Calculated properties

* Ni5Ru4 (space group I4/mmm): HSE06 hybrid DFT B0 266 GPa